Calculated properties

gaseous TaI3, name: tantalum triiodide
functional: ωB97M-V//ωB97X-D3(BJ)
remark: a ground state's spin is unsure
lowest-energy spin multiplicity: 3

gaseous Mo(NMe2), name: (dimethylamido)molybdenum
functional: ωB97M-V//ωB97X-D3(BJ)
lowest-energy spin multiplicity: 6

gaseous RuOF3⁻, anion of: trifluorooxoruthenium
functional: ωB97M-V//ωB97X-D3(BJ)
remark: a ground state's spin is unsure
lowest-energy spin multiplicity: 1

gaseous MoO(OMe)⁺, cation of: methoxooxomolybdenum
functional: ωB97M-V//ωB97X-D3(BJ)
lowest-energy spin multiplicity: 3

gaseous Nb(SH)3, name: tris(sulfanyl)niobium
functional: ωB97M-V//ωB97X-D3(BJ)
remark: the neutral has a lower form
lowest-energy spin multiplicity: 3

gaseous Bi(OH)2⁻, anion of: dihydroxobismuth
functional: ωB97M-V//ωB97X-D3(BJ)
lowest-energy spin multiplicity: 1

gaseous V(NEtMe)4
functional: ωB97M-V//PBE0-D3(BJ)
spin multiplicity 2S+1 of the electronic ground state: 2

gaseous Mo(NEt2)4
functional: ωB97M-V//PBE0-D3(BJ)
spin multiplicity 2S+1 of the electronic ground state: 1